{"formula": "Ti4B3C", "sg": "Cm", "xc": "BLYP", "remark": "doubtful: it includes the strain energy of another functional's geometry", "heat of formation [eV/atom]": -0.7}
{"formula": "cubic Cs2LiScCl6", "sg": "#225", "xc": "HSE06 hybrid DFT", "heat of formation [eV/atom]": -2.2}
{"formula": "tetragonal TaGeSi", "sg": "#123", "xc": "optB88-vdW", "remark": "doubtful: it includes the strain energy of another functional's geometry", "heat of formation [eV/atom]": -0.1}
{"formula": "hexagonal GaN", "sg": "#194", "lab value": "GaN (P63mc): formation enthalpy -0.85 eV/atom", "xc": "vdW-DF3-opt1", "heat of formation [eV/atom]": 0.0}